* BaAg2In (P6_3/mmc, hexagonal): r²SCAN Ba 5d PDOS at EF (states/eV/Ba atom) 0.64, Ag 4d PDOS at EF (states/eV/Ag atom) 0.067, In 5s PDOS at EF (states/eV/In atom) 0.044, In 5p PDOS at EF (states/eV/In atom) 1.14
* SrLa4Y3Te8 (R-3m, rhombohedral): r²SCAN+rVV10 Sr 4d PDOS at EF (states/eV/Sr atom) 0.34, La 5d PDOS at EF (states/eV/La atom) 1.05, La 4f PDOS at EF (states/eV/La atom) 0.24, Y 4d PDOS at EF (states/eV/Y atom) 0.87, Te 5s PDOS at EF (states/eV/Te atom) 0.006, Te 5p PDOS at EF (states/eV/Te atom) 0.075
* SrZn2Ga2 (I4/mmm): r²SCAN Sr 4d PDOS at EF (states/eV/Sr atom) 0.37, Zn 3d PDOS at EF (states/eV/Zn atom) 0.012, Ga 4s PDOS at EF (states/eV/Ga atom) 0.037, Ga 4p PDOS at EF (states/eV/Ga atom) 0.44
* Ca2AgSi (Fm-3m, cubic): r²SCAN Ca 3d PDOS at EF (states/eV/Ca atom) 0.41, Ag 4d PDOS at EF (states/eV/Ag atom) 0.050, Si 3p PDOS at EF (states/eV/Si atom) 0.74
* TiGaAl2 (P4/mmm): r²SCAN Ti 3d PDOS at EF (states/eV/Ti atom) 1.38, Ga 4s PDOS at EF (states/eV/Ga atom) 0.053, Ga 4p PDOS at EF (states/eV/Ga atom) 0.26, Al 3p PDOS at EF (states/eV/Al atom) 0.14
* Ti6SiC4 (Cmcm, orthorhombic): r²SCAN Ti 3d PDOS at EF (states/eV/Ti atom) 0.48, Si 3p PDOS at EF (states/eV/Si atom) 0.10, C 2p PDOS at EF (states/eV/C atom) 0.049
* CoNi3As2 (Ibam, orthorhombic): r²SCAN Co 3d PDOS at EF (states/eV/Co atom) 0.75, Ni 3d PDOS at EF (states/eV/Ni atom) 0.54, As 4s PDOS at EF (states/eV/As atom) 0.034, As 4p PDOS at EF (states/eV/As atom) 0.32
* LaFeSn3 (I4mm, tetragonal): r²SCAN La 5d PDOS at EF (states/eV/La atom) 0.36, La 4f PDOS at EF (states/eV/La atom) 0.11, Fe 3d PDOS at EF (states/eV/Fe atom) 0.76, Sn 5s PDOS at EF (states/eV/Sn atom) 0.052, Sn 5p PDOS at EF (states/eV/Sn atom) 0.26
* Pd2Pt3Ga2 (C2/m, monoclinic): r²SCAN Pd 4d PDOS at EF (states/eV/Pd atom) 0.31, Pt 5d PDOS at EF (states/eV/Pt atom) 0.48, Ga 4s PDOS at EF (states/eV/Ga atom) 0.060, Ga 4p PDOS at EF (states/eV/Ga atom) 0.31
* RhAuBi6 (C2/m, monoclinic): r²SCAN+rVV10 Rh 4d PDOS at EF (states/eV/Rh atom) 0.66, Au 5d PDOS at EF (states/eV/Au atom) 0.19, Bi 6s PDOS at EF (states/eV/Bi atom) 0.076, Bi 6p PDOS at EF (states/eV/Bi atom) 0.45
* LaYSbO2 (I4mm, tetragonal): r²SCAN La 5d PDOS at EF (states/eV/La atom) 0.061, La 4f PDOS at EF (states/eV/La atom) 0.019, Y 4d PDOS at EF (states/eV/Y atom) 0.057, Sb 5s PDOS at EF (states/eV/Sb atom) 0.016, Sb 5p PDOS at EF (states/eV/Sb atom) 0.55, O 2p PDOS at EF (states/eV/O atom) 0.013
* Ba3Pd7B2 (R-3m, rhombohedral): r²SCAN Ba 5d PDOS at EF (states/eV/Ba atom) 0.25, Pd 4d PDOS at EF (states/eV/Pd atom) 0.15, B 2p PDOS at EF (states/eV/B atom) 0.41
* FePd12Sn3 (P4/mmm, tetragonal): r²SCAN Fe 3d PDOS at EF (states/eV/Fe atom) 0.37, Pd 4d PDOS at EF (states/eV/Pd atom) 0.37, Sn 5s PDOS at EF (states/eV/Sn atom) 0.086, Sn 5p PDOS at EF (states/eV/Sn atom) 0.22
* MgTiIn (Pmmn, orthorhombic): r²SCAN Ti 3d PDOS at EF (states/eV/Ti atom) 0.74, In 5s PDOS at EF (states/eV/In atom) 0.045, In 5p PDOS at EF (states/eV/In atom) 0.24
* MnAgAuZn (F-43m, cubic): r²SCAN Mn 3d PDOS at EF (states/eV/Mn atom) 0.45, Ag 4d PDOS at EF (states/eV/Ag atom) 0.042, Au 5d PDOS at EF (states/eV/Au atom) 0.062, Zn 3d PDOS at EF (states/eV/Zn atom) 0.005
* Sr3Al2Si3 (Cmcm, orthorhombic): r²SCAN Sr 4d PDOS at EF (states/eV/Sr atom) 0.46, Al 3p PDOS at EF (states/eV/Al atom) 0.37, Si 3p PDOS at EF (states/eV/Si atom) 0.29